First-principles data

formula; case; theory; remark; distance from the attacked Hf to the leaving O [Å]; distance from the attacked Hf to the molecule's Cl [Å]; distance from the molecule's Cl to the transferred H [Å]; distance from the leaving O to the transferred H [Å]
amorphous Hf2Si2O5N2; reaction Hf-O + HCl → Hf-Cl + H-O of one molecule with one Hf-O bond, at one 1.97 Å bond picked as typical, with the attacked Hf bonded to 4 O and 2 N, and the leaving O to 2 Hf at an angle of 132° to the bond, in the product; r2SCAN+rVV10; "a learned potential made the glass; other bonds change too; the molecule falls apart with no barrier; the attacked bond doesn't fully break"; 2.17; 2.74; 3.17; 1.00